CaMg2Ga2 (space group I4/mmm) / DFT-PBEsol / formation energy from the elements: -0.32 eV per atom
PbHgS2 (space group P3m1) / DFT (r2SCAN) / formation energy from the elements: -0.34 eV per atom
AuGeSb (space group P213) / DFT (LDA) (remark: doubtful: it includes the strain energy of another functional's geometry) / formation energy from the elements: -0.07 eV per atom
LaAuMn2 (space group R3m) / DFT-PBEsol (remark: not the ground state) / formation energy from the elements: 0.18 eV per atom
NaAgF2 (space group P63/mmc) / r2SCAN+rVV10 / formation energy from the elements: -2.10 eV per atom
Y3CuAl3Ge2 (space group P-62m) / DFT-PBEsol / formation energy from the elements: -0.72 eV per atom
Nb3Mn2Pd (space group P4/mmm) / SevenNet-0 (machine-learned potential) / formation energy from the elements: -0.21 eV per atom
ZrWSn2Se6S2 (space group C2/m) / PET-MAD-S 1.6 (machine-learned potential) / formation energy from the elements: -0.70 eV per atom